First-principles data

| Crystal | Symmetry | System | Theory | Remark | Result |
|---|---|---|---|---|---|
| HfSiO4 | I41/amd | F on O's site next to a vacancy of O, charge -2, spin 1/2, about Cs symmetry, nucleus: Si with 4 O at 1.64 to 1.70 Å, 2.74 Å from the atom with the most spin | DD-PBE0 on HSE06 geometries | the isotropic part lacks core polarization | ²⁹Si a_iso 7.04 MHz; A_dip(²⁹Si) (A∥ = A_iso + 2A_dip) 0.75 MHz |
| m-zirconium dioxide | - | Mg–Nb complex (MgZr–NbZr), global-minimum configuration found for each charge state | DFT (r2SCAN) | the supercell may bias an open shell's anisotropy; not checked against measurements | gradient of formation energy against tensile biaxial strain, (001) plane, charge -2, p-type limit (E_F at VBM) 0 meV/%; dE^f/dε under [100] uniaxial tension, charge state -2, E_F = E_V -73 meV/% |
| amorphous Ga-Zn-O with Ga:Zn = 1:5 | - | Zn atom (bonded to 4 O; 3.96 Å from the defect) at an O vacancy (charge 0; the missing O was bonded to 1 Ga and 3 Zn; nearest metals Zn at 1.6 Å, Ga at 1.6 Å, Zn at 2.4 Å, Zn at 2.4 Å and Ga at 3.2 Å) | DFT (r2SCAN) | not checked against measurements; a learned potential made the glass; with the core hole its sign may differ | initial-state zinc 1s core-electron binding energy minus its mean value in the film without defects -0.25 eV; initial-state chemical shift of the Zn 1s XPS binding energy from the same atom's defect-free value -0.16 eV |
| aluminum nitride | - | Mg–vacancy complex (MgAl–VN), charge -1, spin 1/2, about Cs symmetry, nucleus: Al with 3 N at 1.90 Å, with the most spin | DD-PBE0 on HSE06 geometries | the isotropic part lacks core polarization | ²⁷Al Fermi contact coupling A_iso 412 MHz; ²⁷Al dipolar hyperfine coupling b (A_∥ = a_iso + 2b) 26.6 MHz |
| pristine Mo(110) | - | one impact of a neutral 50 eV Ar atom, perpendicular impact on a slab at 0 K, lateral offsets of 1.56 and 1.68 Å from two uppermost Mo atoms, depth positive below the highest host atom and negative above | r²SCAN molecular dynamics | one trajectory, not a mean | kinetic energy (KE) of the substrate atoms at a simulation time of 134 fs 7.50 eV; kinetic energy (KE) of the substrate atoms at a simulation time of 178.3 fs 11.53 eV; kinetic energy (KE) of the substrate atoms at a simulation time of 644.8 fs 7.94 eV |
| amorphous Ga-Zn oxide (Ga:Zn = 5:1) | - | Ga atom (bonded to 4 O; 2.90 Å from the defect) at an O vacancy holding two H (charge 0; as two H on metals; the missing O was bonded to 2 Ga and 1 Zn; nearest metals Ga at 1.7 Å, Ga at 1.9 Å, Zn at 2.0 Å, Ga at 3.0 Å and Ga at 3.2 Å) | HSE06 on r²SCAN geometries | such values missed their lab check; a learned potential made the glass | quadrupole interaction constant C_Q of the ⁷¹Ga nucleus -22.6 MHz |
| hydroxylated C-type (bixbyite) In2O3(111) with 3.4 bridging OH per square nanometre | - | etch step *In + *OH + HF(g) + H2O(g) → *In-F + H2O(g) + H2O(g) (HF turning OH into H2O, with H2O as the proton's relay), 1.78 nm² supercell | HSE06-D3(BJ)//r²SCAN+rVV10 | not checked against measurements; includes a rearrangement after desorption | E_des (both gaseous products together) 1.86 eV |
| bare Ru(0001) | - | band of the C-O stretch of O bonded to C and Ru (the higher in wavenumber of 2 such; one mode per cell) at the reacting site before the step W(CO)5* → W(CO)4* + CO* (earlier: W(CO)6 dissociates at its bond to CO), 1.0 nm² cell | rev-vdW-DF2 | such values missed their lab check in r2SCAN+rVV10 | ω_harm 1519 1/cm |
| CoCl2 (10-14) | - | ligand transfer Cl* + CF3COOH → CF3COO* + HCl, which hands CF3COO to a top Co atom (originally bonded to 5 Cl), surface unit cell of 1.49 nm² | RPBE//r²SCAN+rVV10 | not checked against measurements | adsorption energy before reaction (negative if bound) -0.16 eV; ΔE_rxn (separated reactants → separated products) 0.46 eV; reaction energy before product desorption, relative to the separated reactants 0.76 eV; E_des(product) -0.30 eV; E_rxn for the most stable form of the surface found, isolated reactants to isolated products 0.86 eV |
| CH3C(CH2)NH2* on Al/Cu-terminated η2-CuAl(001), Miller indices in the b < c < a setting | - | - | r²SCAN+rVV10//rev-vdW-DF2 | the same calculation in rev-vdW-DF2 missed its lab check on binding energies | ΔG_ads (harmonic approximation, 200 °C, 10 Pa) -0.61 eV; ΔG_ads (harmonic approximation, 300 °C, 10 Pa) -0.32 eV; ΔG_ads (harmonic approximation, 400 °C, 10 Pa) -0.02 eV |
| hexafluoroacetylacetone (enol) adsorbed on aminated monoclinic HfO2(001), with 3.8 bridging NH2 and 3.8 bridging OH per nm² | - | coverage 0.95 per nm², reacted: split into C5HO2F6 (on Hf) and H (on O), 1 O-H bond opened | RPBE-D3//r²SCAN+rVV10 | not checked against measurements; the surface is metastable, as it has a lower form; other products may be lower | reactive chemisorption energy, gas-phase reference (negative = exothermic) -1.14 eV |
| (0001)-oriented α-Al2O3 with a hydroxylated surface, 15.3 bridge-bonded OH per nm² | - | reaction O-H* + Cu(acac)2 → O-Cu(acac)* + Hacac (first ligand exchange), surface cell area 1.37 nm² | ωB97M-V//r²SCAN+rVV10 | r2SCAN+rVV10 missed its lab check on barriers; a lower path may exist; the saddle may be that of another motion | ΔE‡ (from the adsorbed state) 1.51 eV; apparent activation energy (TS relative to the separated reactants) -0.49 eV; reverse activation energy from the adsorbed products 0.28 eV; energetic span δE, max(E_j − E_i) with state j after state i, desorption included 2.34 eV |
| aqueous cleavage of the Si-Sb bond of SiH2(OH)-SbH2 (a cluster model of antimony-doped silicon) by F⁻ with NH4⁺ | - | 3 additional explicit water molecules, 1 M preassociated etchant, associative pathway | ωB97M-V/SMD//B3LYP-D4 | this method missed its lab check | electronic energy change on forming the reactant complex from the isolated reactants -43.2 kJ/mol; electronic energy of formation of the first intermediate (adduct) from the isolated reactants -46.4 kJ/mol; electronic energy of TS2 (Si-Sb bond cleavage) relative to the separated reactants -44.9 kJ/mol; electronic energy ΔE of intermediate 2 (after bond scission, with a new group bound to the centre) referenced to the free reactants -48.0 kJ/mol; electronic energy change from the separated reactants to transition state 3 (hydrogen transfer) -22.8 kJ/mol; electronic energy change from the isolated reactants to the product complex -91.9 kJ/mol |
| amorphous In-Ga-Zn oxide (In:Ga:Zn = 1:1:2) | - | Zn atom (bonded to 4 O; 3.49 Å from the defect) at an O vacancy holding two H (charge +2; as one H on metal and a hydroxyl; the missing O was bonded to 2 In and 2 Zn; nearest metals Zn at 1.9 Å, In at 2.2 Å, In at 2.5 Å, Zn at 2.6 Å and Ga at 3.3 Å) | LAK on r²SCAN geometries | such values missed their lab check; a learned potential made the glass | zinc-67 quadrupolar coupling C_Q -19.9 MHz |
| ZrN | Fm-3m | Ir on N's site, rich limits set by the pure elements or spontaneous vacancies, ignoring other compounds | RPBE on r²SCAN geometries | not checked against measurements | dissolution energy of Ir from bulk Ir (Zr-rich) 2.86 eV; dissolution energy of Ir from bulk Ir (N-rich) 4.83 eV |
| Ti at the bcc W Σ9 (114)[1-10] symmetric tilt GB | - | 1 solute atom per 0.85 nm² | RPBE | only its sign in r2SCAN was checked against measurements | Δ(2γ_int) per solute atom in the Rice-Wang model, solute in the as-cleaved position (negative = embrittling) -0.02 eV |